r²SCAN predicts that Ni13Zn3 in Im-3m has a net magnetic moment μ of 0.46 μB per atom.
r²SCAN gives SrAl2As2O7 in R-3c, no. 167 a net magnetic moment μ of 0.00 μB per atom.
r²SCAN gives TbCoGa5 in P4/mmm, no. 123 (remark: 4f moments left out) a net magnetic moment μ of 0.00 μB per atom.
r2SCAN+U predicts that Li6Fe2O7 in P-1, no. 2 has a net magnetic moment μ of 0.00 μB per atom.
r2SCAN+rVV10 predicts that In4SnS8 in R3m, no. 160 has a net magnetic moment μ of 0.00 μB per atom.
r2SCAN+D4 gives Bi4Te2Se in P-3m1, no. 164 a net magnetic moment μ of 0.00 μB per atom.
r²SCAN predicts that HfIn in P4/mmm has a net magnetic moment μ of 0.00 μB per atom.
r2SCAN+rVV10 gives Tl2GeS3 in P-1 a net magnetic moment μ of 0.00 μB per atom.
r2SCAN+U predicts that cubic CsFeO2 has a net magnetic moment μ of 0.00 μB per atom.
r2SCANh predicts that LaPaSe4 in R-3m, no. 166 has a net magnetic moment μ of 0.00 μB per atom.
r2SCAN+rVV10 predicts that Ir2SnSb in Pmc2_1, no. 26 has a net magnetic moment μ of 0.00 μB per atom.
r2SCAN+rVV10 predicts that ordered Cd0.25Zn0.75S in P-43m, no. 215 has a net magnetic moment μ of 0.00 μB per atom.
r2SCAN+rVV10 predicts that ordered Bi2Te0.5S2.5 in C2/m, no. 12 has a net magnetic moment μ of 0.00 μB per atom.
r²SCAN predicts that Sc12Ni6Bi in Im-3, no. 204 has a net magnetic moment μ of 0.00 μB per atom.
r²SCAN gives Sc2Ti2N3 in R-3m a net magnetic moment μ of 0.00 μB per atom.
HSE06+D3 gives α-S a net magnetic moment μ of 0.00 μB per atom.